Calculated properties

According to r²SCAN, La<sub>2</sub>RuCuN in P4/mmm, no. 123 has an optical dielectric constant (real part, 633 nm) of -5.9 and an imaginary part of the dielectric function at 633 nm of 20. According to r²SCAN, Zr3PdAl3Ge2 in P-62m has an optical dielectric constant (real part, 633 nm) of 4.6 and an imaginary part of the dielectric function at 633 nm of 26. According to r²SCAN, Pd20Sb7 in R-3 has an optical dielectric constant (real part, 633 nm) of -4.1 and an imaginary part of the dielectric function at 633 nm of 16. According to r²SCAN, ZrTi<sub>6</sub>Sb<sub>6</sub> in P6/mmm, no. 191 has an optical dielectric constant (real part, 633 nm) of 5.5 and an imaginary part of the dielectric function at 633 nm of 19. At the r²SCAN level, Au<sub>5</sub>Ga in Cmmm, no. 65 shows an optical dielectric constant (real part, 633 nm) of -12 and an imaginary part of the dielectric function at 633 nm of 10. According to r²SCAN, LaCoAl<sub>11</sub> in C2/m, no. 12 has an optical dielectric constant (real part, 633 nm) of -19 and an imaginary part of the dielectric function at 633 nm of 31. According to r2SCAN+rVV10, CaAg<sub>2</sub>Bi<sub>2</sub> in Cmcm, no. 63 has an optical dielectric constant (real part, 633 nm) of -5.1 and an imaginary part of the dielectric function at 633 nm of 8.3. At the r²SCAN level, In<sub>2</sub>GaSn in P4/mmm, no. 123 shows an optical dielectric constant (real part, 633 nm) of -47 and an imaginary part of the dielectric function at 633 nm of 24.